Simulation summary

single Sn adatom on Si(100)-(2×1):Cl (1 Cl per Si dimer atom) | r2SCAN+rVV10 (remark: the adatom is metastable, as it's lower once it enters or rearranges the surface) | closest Cl separation at the energetically most favourable adsorption site: 2.89 Å | adsorption height at the most stable site, measured from the clean surface's topmost atom: 0.51 Å | Bader charge at the most stable site: 0.66 e | abs(m$_{s}$) of the adatom from Hirshfeld partitioning, lowest-energy adsorption site: 0.00 Bohr magnetons